Q: What does HSE06 on r2SCAN+rVV10 geometries give for Sc in place of Al paired with a vacancy of N at the 180° domain wall on (21-30) in wurtzite AlN (an IDB* with a kink every 2½ cells, whose step moves those kinks, charge +1, defect at (0.333, 0.667, 0) and (-0.333, 0.333, 0) of the non-polar parent's cell, one defect per 82 Å² of wall) (remark: not checked against measurements; uncorrected for its images' field, which can attract the wall)?
A: The defect–wall interaction energy, with attraction counted as positive is 0.318 eV and the magnitude of the defect energy difference between the two domains is 0.000 eV.

Q: What does r2SCAN+rVV10 give for a vacancy of O at the 180° domain wall on (100) in polar orthorhombic (Pca21) HfO2 (with the tetragonal pattern kept and the polar layers in register, charge +2, defect at (0.25, 0.25, 0.25) of the non-polar parent's cell, 4-fold O site, one defect per 51 Å² of wall) (remark: not checked against measurements; the fixed cell favours places midway through a step; uncorrected for its images' field, which can attract the wall)?
A: The defect–wall interaction energy, with attraction counted as positive is 0.304 eV.